Simulation summary

Compound	Space group	Functional	Result
Ba2 Sb3 Te8 Y1	No. 11	r²SCAN+rVV10	mean atomic volume 35.5 Å3/atom
Al1 Bi1 O6 Te1	No. 188	r²SCAN	computed smallest direct band-gap energy E_g,dir 3.37 eV